Simulation summary

* hexagonal titanium silicide Ti5Si3 (P63/mcm), chlorine displaced off-center from the titanium lattice site, Ti site, Wyckoff position 4d: RPBE (remark: not checked against measurements) relative formation energy of Cl (most stable site = 0) under extreme Ti-rich conditions, at which a native defect forms at no energy cost 5.40 eV, relative formation energy of Cl (most stable site = 0) under extreme Si-rich conditions, at which a native defect forms at no energy cost 3.98 eV, defect formation energy relative to the lowest-energy Cl site, with chemical potentials halfway between their extremes 4.69 eV
* monoclinic Cu-Al compound CuAl (C2/m), interstitial Cl atom, unit cell angle β = 125°: RPBE (remark: not checked against measurements; a host atom left its site as it relaxed) relative formation energy of Cl (most stable site = 0) under extreme Cu-rich conditions, at which a native defect forms at no energy cost 0.67 eV, relative formation energy of Cl (most stable site = 0) under extreme Al-rich conditions, at which a native defect forms at no energy cost 0.93 eV, defect formation energy relative to the lowest-energy Cl site, with chemical potentials halfway between their extremes 0.73 eV
* tetragonal tungsten silicide W5Si3 (I4/mcm), chlorine displaced off-center from the tungsten lattice site, W 4b site: RPBE (remark: not checked against measurements) relative formation energy of Cl (most stable site = 0) under extreme W-rich conditions, at which a native defect forms at no energy cost 0.25 eV, relative formation energy of Cl (most stable site = 0) under extreme Si-rich conditions, at which a native defect forms at no energy cost 0.20 eV, defect formation energy relative to the lowest-energy Cl site, with chemical potentials halfway between their extremes 0.20 eV
* cubic cobalt silicide CoSi (P213), interstitial Cl atom: r²SCAN (remark: not checked against measurements; a host atom left its site as it relaxed; may not be converged with the cell's size) relative formation energy of Cl (most stable site = 0) under extreme Co-rich conditions, at which a native defect forms at no energy cost 5.39 eV, relative formation energy of Cl (most stable site = 0) under extreme Si-rich conditions, at which a native defect forms at no energy cost 3.71 eV, defect formation energy relative to the lowest-energy Cl site, with chemical potentials halfway between their extremes 4.55 eV
* monoclinic Au-Al compound AuAl (P21/m), chlorine displaced off-center from the gold lattice site, Au site at Wyckoff position 2e, nearest neighbor is Al at 2.61 Å, cell angle β = 92°: r²SCAN (remark: not checked against measurements) relative formation energy of Cl (most stable site = 0) under extreme Au-rich conditions, at which a native defect forms at no energy cost 0.00 eV, relative formation energy of Cl (most stable site = 0) under extreme Al-rich conditions, at which a native defect forms at no energy cost 0.00 eV, defect formation energy relative to the lowest-energy Cl site, with chemical potentials halfway between their extremes 0.00 eV
* cubic Cu (Fm-3m), interstitial Cl atom: r²SCAN (remark: not checked against measurements; may not be converged with the cell's size) site energy of Cl relative to its most favourable site, E_f − E_f,min 2.40 eV
* WSi2 (I4/mmm), off-center Cl on W's site: PBEsol (remark: not checked against measurements) relative formation energy of Cl (most stable site = 0) under extreme W-rich conditions, at which a native defect forms at no energy cost 5.66 eV, relative formation energy of Cl (most stable site = 0) under extreme Si-rich conditions, at which a native defect forms at no energy cost 0.00 eV, defect formation energy relative to the lowest-energy Cl site, with chemical potentials halfway between their extremes 1.72 eV
* cubic osmium silicide OsSi (Pm-3m), Cl incorporated on the Si sublattice: RPBE (remark: not checked against measurements) relative formation energy of Cl (most stable site = 0) under extreme Os-rich conditions, at which a native defect forms at no energy cost 0.00 eV, relative formation energy of Cl (most stable site = 0) under extreme Si-rich conditions, at which a native defect forms at no energy cost 1.74 eV, defect formation energy relative to the lowest-energy Cl site, with chemical potentials halfway between their extremes 0.00 eV
* cubic Ir (Fm-3m), interstitial Cl atom: RPBE (remark: not checked against measurements; may not be converged with the cell's size) site energy of Cl relative to its most favourable site, E_f − E_f,min 3.61 eV
* orthorhombic hafnium silicide HfSi2 (Cmcm), chlorine displaced off-center from the hafnium lattice site: RPBE (remark: not checked against measurements) relative formation energy of Cl (most stable site = 0) under extreme Hf-rich conditions, at which a native defect forms at no energy cost 2.91 eV, relative formation energy of Cl (most stable site = 0) under extreme Si-rich conditions, at which a native defect forms at no energy cost 0.34 eV, defect formation energy relative to the lowest-energy Cl site, with chemical potentials halfway between their extremes 1.63 eV
* cubic nickel silicide NiSi2 (Fm-3m), chlorine displaced off-center from the nickel lattice site: r²SCAN (remark: not checked against measurements; the real crystal may never be dilute in its defects) relative formation energy of Cl (most stable site = 0) under extreme Ni-rich conditions, at which a native defect forms at no energy cost 2.30 eV, relative formation energy of Cl (most stable site = 0) under extreme Si-rich conditions, at which a native defect forms at no energy cost 0.05 eV, defect formation energy relative to the lowest-energy Cl site, with chemical potentials halfway between their extremes 1.17 eV
* Nb (Im-3m), interstitial Cl: r²SCAN (remark: not checked against measurements) site energy of Cl relative to its most favourable site, E_f − E_f,min 0.00 eV
* Al8Mo3 (C2/m), Cl on Al's site, the 4i Al site whose nearest neighbor is Al at 2.68 Å, cell with β = 101°: PBEsol (remark: not checked against measurements) relative formation energy of Cl (most stable site = 0) under extreme Al-rich conditions, at which a native defect forms at no energy cost 2.31 eV, relative formation energy of Cl (most stable site = 0) under extreme Mo-rich conditions, at which a native defect forms at no energy cost 0.00 eV, defect formation energy relative to the lowest-energy Cl site, with chemical potentials halfway between their extremes 0.63 eV
* orthorhombic Hf-Al compound HfAl (Cmcm), chlorine displaced off-center from the aluminum lattice site: RPBE (remark: not checked against measurements) relative formation energy of Cl (most stable site = 0) under extreme Hf-rich conditions, at which a native defect forms at no energy cost 0.00 eV, relative formation energy of Cl (most stable site = 0) under extreme Al-rich conditions, at which a native defect forms at no energy cost 0.00 eV, defect formation energy relative to the lowest-energy Cl site, with chemical potentials halfway between their extremes 0.00 eV